GFN1-xTB (tight binding) run on ordered Ga0.4Al0.6As (#8) finished: lowest optical phonon frequency at Γ (imaginary shown as negative) = 54.21 cm-1
SevenNet-l3i5 (machine-learned potential) run on AgNi2AlO4 (#121), (110) in-plane biaxial strain of +1.2% finished: lowest optical phonon frequency at Γ (imaginary shown as negative) = 49.55 cm-1